DFT results

Compound	Space group	Theory	Result
Cs2NaRhH6	P-3m1	r2SCAN shifted to the HSE06 gap	n(0) 1.73; optical permittivity ε_opt 3.01; optical constant n at 589 nm 1.78; double refraction at long wavelengths 0.011; birefringence (λ = 589 nm) 0.012; Abbe number 24
AgAlLaSc	F4̄3m, no. 216	DFT (r2SCAN)	average Bader volume per La atom 23.5 Å^3; average Bader volume per Sc atom 14.3 Å^3; average Bader volume per Ag atom 28.1 Å^3; average Bader volume per Al atom 31.0 Å^3